Simulation summary

compound, symmetry, theory, result, measured
B1 KBr, -, HSEsol, formation energy from the elements -1.9 eV/atom, "formation enthalpy -94.12 kcal/mol (NaCl type, 298 K)"
Li5NCl2, R-3m, DFT (r2SCAN), elastic shear modulus 30 GPa; Young modulus 72 GPa, -
NaZrAu2Sn2 intermetallic, I-42d, DFT (r2SCAN), net magnetic moment μ 0.0 μ_B/atom, -
BaHg3Se4, I222, r2SCAN+rVV10, density 7.47 g/cm^3; decomposition energy ΔE_d (compound minus competing phases) 11 meV per atom; cohesive energy 2.71 eV/atom, -
potassium manganese oxide KMnO2, Pna21, r2SCAN+U, calculated minimum direct energy gap 1.00 eV, -
Hf2CoCuGa2 intermetallic, P3m1, DFT (r2SCAN), density 10.83 g/cm^3; cohesive energy 4.92 eV/atom; density of states at the Fermi level 0.38 per eV per atom, -
MgHg3Se4, I-42m, r2SCAN+rVV10, average volume per atom 28 Å³/atom, -
Ag2CuSbS3, Cc, r2SCAN+rVV10, average volume per atom 21 Å³/atom, -
GeSi3As, P-3m1, hybrid DFT (HSE06), calculated minimum direct energy gap 0.92 eV, -
NaF, P63/mmc, hybrid DFT (HSE06), calculated band gap 8.5 eV, NaF (Fm-3m): band gap 11.5 eV
BaPbHf2O6, R3m, DFT (PBE), formation energy from the elements -2.9 eV/atom, -
cobalt manganese rhodium sulfide CoMnRhS4, Imma, DFT (r2SCAN), average volume per atom 17 Å³/atom, -
gadolinium bismuth telluride GdBiTe3, R3m, DFT (r2SCAN), maximum atomic magnetic moment μ_max 7.03 μB; saturation magnetisation μ_0M_s 0.00 T; ferromagnetic stabilization energy relative to the lowest competing magnetic order -1 meV per magnetic atom, -
SbOF, P21/m, DFT (PBE), calculated minimum direct energy gap 3.20 eV, -
AlMoO4, C2/m, r2SCAN+U, elastic shear modulus 146 GPa; Young modulus 369 GPa, -
AcCuSn, P63/mmc, DFT (r2SCAN), elastic shear modulus 34 GPa; Young modulus 87 GPa, -